hexagonal SrMnO3 (#194) by hybrid DFT (HSE06) → net spin moment 0.0 μB/atom
Ag2PbTe2 (P-3m1) by r2SCAN+rVV10 → net spin moment 0.0 μB/atom
BaHgS2 (#26) by DFT-PBE → net spin moment 0.0 μB/atom
LiSc6Mg (P-6m2) by DFT-PBE → net spin moment 0.0 μB/atom
SrCuAs (P63/mmc) by hybrid DFT (HSE06) → net spin moment 0.0 μB/atom
Co2WCl7 (Pmc21) by r2SCAN+U → net spin moment 0.0 μB/atom
Ba4Hg5In3 (Pm) by DFT (r2SCAN) → net spin moment 0.0 μB/atom
LuAgOSe (#31) by r2SCAN+rVV10 → net spin moment 0.0 μB/atom